compound & symmetry & system & functional & remark & average distance from each atom to its closest neighbor [Å] & slab thickness between the outermost nuclei [Å] & minimum distance between any two atoms [Å] \\
\hline
In1 Ti5 & Amm2 & (010) facet, 5.9 Å film & r²SCAN & doubtful: the cells may differ in a second way, such as a distortion that only some of them made, so their differences needn't come from the stated change & 2.639 & 4.149 & 2.562 \\
Se3 V2 & P-1 & (010) facet, 13.2 Å film & r²SCAN & not the ground state & 2.464 & 13.27 & 2.354 \\